DD-PBE0 on HSE06 geometries run on cubic Y₂O₃ in Ia3̄, Ca-Hf pair (Ca_Y–Hf_Y), charge -1, spin 1/2, on the Y site with 6 O at a mean 2.28 Å and the Y site with 6 O at a mean 2.28 Å, about C1 symmetry, nucleus: Y with 6 O at 2.24 to 2.39 Å, 3.8 Å from the atom with the most spin (remark: hardly checked against measurements for such a metal; the orbital term is left out, and may be large; the isotropic part lacks core polarization) finished: isotropic ⁸⁹Y hyperfine coupling a = -21.9 MHz, axial ⁸⁹Y hyperfine coupling b (A∥ = a + 2b) = -2.68 MHz